We ran DD-PBE0 on HSE06 geometries on indium at a substitutional site (In_Si) in diamond cubic Si (Fd-3m) (charge 0, spin 1/2, about Cs symmetry, nucleus: Si with 4 Si at 2.35 to 2.36 Å, 3.72 Å from the atom with the most spin) (remark: the cell is far too small for this state) and found that its Voronoi spin population of the atom is 0.022 electrons.
We ran hybrid DFT (HSE06) on a vacancy–fluorine defect pair (Va_Si–F_C) in 4H-SiC (P6_3mc) (4H polytype, charge +2, spin 3/2, on the hexagonal site of Si and the quasi-cubic site of C, about Cs symmetry, nucleus: Si with 4 C at 1.84 to 1.89 Å, 1.84 Å from the atom with the most spin) (remark: a state with opposed spins is lower; not HSE06's ground state) and found that its Voronoi spin population of the atom is 0.013 electrons, its s contribution to the site's PAW-sphere spin magnetisation is -0.004 electrons, its p-projected spin magnetization within the atom's PAW sphere is -0.008 electrons and its integrated d spin density inside the atomic PAW sphere is 0.013 electrons.